compound & space group & case & method & remark & result \\
\hline
α-quartz silica & No. 154 & antimony substituting for silicon, defect charge of +1 & DFT (r2SCAN) & - & Bader charge of O (mean over 4 atoms 1.9 Å from the defect's centre) -1.36 e; Bader charge of Si (mean over 4 atoms 3.2 Å from the defect's centre) 3.23 e; Bader charge of O (one atom 3.4 Å from the defect's centre) -1.61 e; Bader charge of O (mean over 5 atoms 3.5 Å from the defect's centre) -1.62 e; Bader charge of O (one atom 4.0 Å from the defect's centre) -1.61 e \\
β-gallium oxide & - & germanium substituting for gallium, tetrahedrally coordinated Ga site, charge state +1, free-carrier scattering neglected, defect concentration 1 × 10²⁰ cm⁻³, directionally averaged & PBEsol (partly with r2SCAN force constants) + T-matrix and Boltzmann transport & the same calculation in r2SCAN missed its lab check on dopants that give free carriers; the defect's scattering is probably a little low & lattice thermal conductivity at 200 K 27.5 W/(m K); lattice thermal conductivity at 400 K 11.9 W/(m K); lattice thermal conductivity at 600 K 7.73 W/(m K) \\